First-principles data

We ran r²SCAN on Mg4SiS6 (space group Cc) (remark: the crystal is unstable) and found that its ΔE_rxn for S(s) loss is 1.05 eV per S atom.
We ran HSE06 on CuVAs2S6 (space group P1) and found that its theoretical band gap is 1.72 eV.
We ran r²SCAN on Cu₂BeSiTe₄ (space group No. 82) and found that its D_calc is 5.60 g cm⁻³ and its E_coh per atom is 3.37 eV atom⁻¹.
When MnPd2 (Pnma) is measured, the ordered moment is 4 μB (orthorhombic, powder, for Mn, sample with 32 at% Mn, neutron diffraction). We ran r²SCAN on MnPd₂ (space group No. 62) and found that its maximum local magnetic moment is 4.16 μ_B, its net magnetization is 0.00 T, its unsigned degree of spin polarisation at E_F is 0.00 % and its E(lowest non-FM order) − E(FM) is -87.8 meV per magnetic atom.
When CuAlTe2 (I-42d) is measured, the band gap is 2.06 eV (chalcopyrite, 300 K). When chalcopyrite copper aluminium ditelluride is calculated with HSE06+D3, the theoretical band gap is 2.26 eV.
We ran r²SCAN on RbSc₅Te₈ (space group No. 12) and found that its D_calc is 4.91 g cm⁻³, its formation energy ΔE_cp relative to the most competing phases is -7 meV per atom and its E_coh per atom is 4.26 eV atom⁻¹.
When Fe₃Ru (space group No. 187) (spin polarization neglected) is calculated with r²SCAN, the volume is 10.9 Å³/atom.
When In2Sb2Te5 (space group P-3m1) is calculated with the RPA on formation and cohesion (on r2SCAN's orbitals), the atomisation energy per atom within the random phase approximation (RPA) is 2.55 eV atom⁻¹.
We ran r2SCAN+rVV10 on In₂TeS₄ (space group No. 82) and found that its D_calc is 4.38 g cm⁻³, its formation energy ΔE_cp relative to the most competing phases is 227 meV per atom and its E_coh per atom is 3.20 eV atom⁻¹.
We ran r²SCAN on Fe₂Co₂Al₇ (space group No. 166) and found that its maximum local magnetic moment is 2.06 μ_B, its net magnetization is 0.00 T, its unsigned degree of spin polarisation at E_F is 0.00 % and its E(lowest non-FM order) − E(FM) is -17 meV per magnetic atom.
When Rb₃Ca₂Cl₇ (space group No. 139) is calculated with r²SCAN, the D_calc is 2.50 g cm⁻³, the formation energy ΔE_cp relative to the most competing phases is 16 meV per atom and the E_coh per atom is 3.80 eV atom⁻¹.
We ran r2SCAN+U on MgCo2Mn2O8 (space group Imm2) and found that its G is 74 GPa and its Young's modulus of elasticity is 191 GPa.